Computed values

r²SCAN+rVV10//rev-vdW-DF2 gives adsorbed WCl3 on W(110) (remark: the same calculation in rev-vdW-DF2 missed its lab check; some starts fell apart, so it may be short-lived) an E_ad (negative = bound) of -5.81 eV and a formation energy E_f with respect to solid tungsten and gaseous HCl and H2 of -4.09 eV.
optB88-vdW//rev-vdW-DF2 predicts that the reaction Sc(CH3CH(CH2)CH3)Cp2* → ScCp2* + CH3CH(CH2)CH3* on Al/Sc-terminated Al3Sc(111) (remark: this method puts whole depositions too far uphill; a pose with a barely broken bond is lower) has a ΔE_r (each adsorbed species calculated separately) of -0.55 eV.
DD-RSH-CAM gives a Hf-for-Mg substitution (Hf_Mg) in magnesia a nearest-neighbour Hf–O distance, charge state +2 of 2.07 Å, a Δr(Hf) from the lattice site, q = +2 of 0.00 Å, a nearest-neighbour Hf–O distance, charge state +1 of 2.09 Å, a Δr(Hf) from the lattice site, q = +1 of 0.00 Å, a nearest-neighbour Hf–O distance, charge state 0 of 2.20 Å and a Δr(Hf) from the lattice site, q = 0 of 0.00 Å.
r²SCAN+rVV10 with PBEsol's Born charges and ε∞ predicts that rock-salt MgO with 1 Be for Mg in 16 formula units ((111) film clamped to the lattice of VN, space group Cm, pseudocubic axes a ≤ b ≤ c, single domain at 0 K and fixed strain) (remark: this method missed its lab check; r2SCAN+rVV10 misses the rise in permittivity seen in real (Be,Mg)O films) has a smallest principal value of the zero-frequency dielectric tensor of 8.94, a second-largest eigenvalue of the total (electronic + ionic) dielectric tensor of 9.10 and a largest eigenvalue of the static dielectric tensor of 9.91.
r²SCAN predicts that Ti on a lattice site (Ti_Au) in gold has a solute local moment of 0.9 Bohr magnetons and a total magnetization change on defect formation of 1.3 Bohr magnetons.
r²SCAN+rVV10 gives boron- and yttrium-codoped wurtzite AlN, with 16.7% and 16.7% of cation sites occupied, respectively (stress-free, one quasi-random Al32B8Y8N48 cell) a √(C_33^D/ρ) of 9.24 km/s.
HSE06-D3(BJ)//r²SCAN+rVV10 predicts that the reaction Si2H6(g) → Si2H5* + H* (dissociative adsorption; Si2H5 goes to the Ge rest atom and H to the Ge adatom) at an adatom and the nearest rest atom (bare Ge and bare Ge) on clean Ge(111) 2×2 surface with Ge adatoms (1.66 nm² cell) (remark: r2SCAN+rVV10 missed its lab check on barriers; a lower path may exist) has an activation barrier from the adsorbed state of 0.79 eV, an E_TS relative to separated reactants of 0.24 eV, an E_a,rev of 1.58 eV and an overall energy barrier (largest rise from any state to a later one) of 0.79 eV.
PW6B95-D3(BJ)//ωB97X-D3(BJ) gives the reactant complex of the gas-phase ligand exchange Rh(acac)3 + BH3 → RhH(acac)2 + BH2OC(CH3)(CHC(CH3)(O)) (singlet; acac: acetylacetonate) (remark: not checked against measurements) an enthalpy relative to the separated reactants at 298 K of -69.8 kJ mol⁻¹.